trigonal ordered Sc0.5Ga0.5N [P3m1], (11-20) face, t_film = 6.7 Å
functional: LDA
calculated band gap: 1.98 eV

trigonal HfZr2CN2 [P-3m1], P atom occupying a C lattice site, 1 out of 4
functional: r2SCAN+rVV10
density of states within about 0.4 eV of the Fermi level: 0.289 states/eV per atom

monoclinic AlBN2 [Cm], (010) face, t_film = 6.7 Å
functional: r2SCAN
surface energy: 2.23 J/m²

cubic MnZn [Pm-3m], (110) face, t_film = 8.3 Å
functional: PBEsol
mean distance to the nearest neighbour: 2.560 Å
distance between the film's outermost nuclei: 6.714 Å
shortest distance between two atoms: 2.557 Å

cubic ordered GaSb0.25As0.75 [P-43m], neutral Ga antisite on the Sb site, supercell size: 32 atoms
functional: PBEsol
remark: doubtful: the moment doesn't fit the electron count, so bands are partly filled on this k-mesh
net spin moment of the cell: 0.888 μB
largest spin moment on one atom: 0.088 μB

γ-zinc(II) chloride, ultrathin sheet, 2-layer slab
functional: r2SCAN+D3(BJ)
calculated band gap: 4.69 eV

hafnium(IV) oxide, thin film exposing the (101) face, ca. 9 Å thick, outermost oxygen exchanged for selenium
functional: HSE06@PBE
ionization potential: 6.34 eV

In5Al2GaTe8 [C2]
functional: r2SCAN
remark: doubtful: the cell and its end members may not have kept one structure
energy of mixing from In5Ga3Te8 and In5Al3Te8 in the C2 structure: -37.68 meV/atom

CdGeN2 [P3m1], (11-20) surface, 4.9 Å film
functional: PBEsol
electron affinity: 5.12 eV

Hf3ZrN4 [R-3m], (11-20) surface, 4.8 Å film
functional: PET-OMat-S (machine-learned potential)
surface energy: 2.42 J/m²

vanadium disilicide, thin film exposing the (0001) face, thickness: approx. 11 Å
functional: LDA
remark: doubtful
work function: 4.39 eV

NiAl4 [I4/m], (110) surface, 8.6 Å film
functional: PBEsol
mean distance to the nearest neighbour: 2.451 Å
distance between the film's outermost nuclei: 7.670 Å
shortest distance between two atoms: 2.428 Å

fluorite-type cobalt disilicide [Fm-3m], (111) face, t_film = 9.2 Å
functional: LDA
calculated band gap: 0.00 eV

Cd2Mg7ZnTe10 [Pm]
functional: SevenNet-l3i5 (machine-learned potential)
volume: 34.5 Å³ per atom

orthorhombic TaMoS4 [Pmmn], ultrathin sheet, 2-layer slab
functional: LDA
cleavage energy: 0.38 J/m²

rhombohedral ScTaPd2Sn2 [R3m]
functional: PBE
elastic constant C33: 197.8 GPa
elastic constant C44: 49.44 GPa
Poisson's ratio (Hill average): 0.305
longitudinal speed of sound in a polycrystal: 4.609 km/s
transverse speed of sound in a polycrystal: 2.441 km/s
elastic Debye temperature: 294.9 K